Simulation summary

Formula, Symmetry, Case, Theory, Remark, Result
SrMg2Y, P4/mmm, -, vdW-DF3-opt2, -, bulk modulus 30 GPa
NbRh, P21/m, -, r2SCAN+SOC, -, formation energy -0.5 eV/atom
orthorhombic Al1 B1 N1 P1, Pmc2_1, +1.5% equibiaxial strain in (100), SCAN+rVV10, -, "energy relative to the unstrained cell 5.828 meV/atom; mean in-plane stress, positive in tension 5.546 GPa"
infinite-layer CaCuO2, -, -, r2SCAN, -, resistivity at 300 K 6 μΩ cm
rhombohedral C3 Mo1 N1 Ti3, R3m, -, rev-vdW-DF2, doubtful: it includes the strain energy of another functional's geometry, formation energy -1.0 eV/atom
monoclinic Sb1 Sc1 Se2 Te1, Cm, -, HSE06+D3(BJ), -, volume 26 Å³/atom
orthorhombic strontium zinc oxide SrZnO2, Cmcm, keeping the BaZnO2 lattice, r2SCAN, without LO-TO splitting, highest zone-center phonon 589 cm-1
tetragonal Hf2RuNi intermetallic, P4/mmm, -, PBEsol, -, bulk modulus 185 GPa